Calculated properties

At the PBEsol on HSE06 geometries level, a Zn-for-Zr substitution in monoclinic zirconia (charge -1, spin 1/2, about C1 symmetry, nucleus: Zr with 7 O at 2.02 to 2.33 Å, 4.67 Å from the atom with the most spin) (remark: this charge is never the stable one) shows a ⁹¹Zr quadrupole coupling constant C_Q of -24.1 MHz and a net unpaired spin inside the atomic Voronoi polyhedron of 0.003 electrons.